Simulation summary

- RuAl(110)/w-AlN(0001)/RuAl(110) heterostructure under short-circuit boundary conditions, 8 cation planes thick, CsCl-type RuAl strained to fit the film, abrupt single-domain model, polarized from bottom to top, with one N moved from the film's outermost layer into the electrode at the top interface, one per 83 Å², neutral cell: r2SCAN+rVV10 (remark: not checked against measurements; the electrode is strained by up to 6.2%; an electrode reconstructed) distance from the emptied site to the nearest Ru (after relaxation) 2.40 Å, distance from the emptied site to the nearest Al (after relaxation) 1.99 Å, distance from the moved N to the nearest Ru (after relaxation) 2.03 Å, distance from the moved N to the nearest Al (after relaxation) 1.88 Å